First-principles data

formula & space group & system & theory & result \\
\hline
BeHg$_{3}$S$_{4}$ & P$\bar{4}$3m, cubic & (001)-plane biaxial strain: +2.4% & r²SCAN & calculated lowest direct band-gap energy E$_{dir}$ 0.798 eV \\
ErZrBi & P4/nmm, tetragonal & - & SevenNet-0 (machine-learned potential) & V/N 26.5 Å^3/atom \\